Computed values

At the r²SCAN level, Rb2CaP2O6 (R-3m) shows a hole mass (in the ab plane) of 2.6 m_e and a hole mass (along c) of 0.77 m_e.
At the r²SCAN level, SrRh2Al5 (Immm, No. 71) shows a resistivity times mean free path along worst axis of 18.9 ×10⁻¹⁶ Ω m².
According to r²SCAN, Sc2Ir5InB2 (P4/mbm) has an electrons per atom (filled shells, Sc 3d) of 1.8, a band centre from the Fermi level (filled shells, Sc 3d) of -2.87 eV, an electrons per atom (filled shells, Ir 5d) of 8.0, a band centre from the Fermi level (filled shells, Ir 5d) of -3.42 eV, an electrons per atom (filled shells, In 5s) of 1.0 and a band centre from the Fermi level (filled shells, In 5s) of -7.26 eV.
At the r²SCAN level, magnesium hexafluorogermanate (P312, No. 149) shows a volume of 11.0 Å³ per atom.
At the r2SCAN+rVV10 level, KPb2Cl6 (P42/mnm, No. 136) shows a formation energy of -1.42 eV per atom.
According to r²SCAN, Rb2WF8 (Imm2, No. 44) has a nearest neighbours (W–F) of 1.90 Å and a nearest neighbours (Rb–F) of 2.80 Å.
At the r2SCAN+U level, Na2Li2MnO4 (C2/m, No. 12) shows a nearest neighbours (Li–O) of 1.86 Å, a nearest neighbours (Mn–O) of 1.92 Å and a nearest neighbours (Na–O) of 2.27 Å.
According to r2SCAN+rVV10, LaPuNI2Br (C2/m, No. 12) has a sizes of spin moments (with spin-orbit coupling, Pu) of 4.00 μB.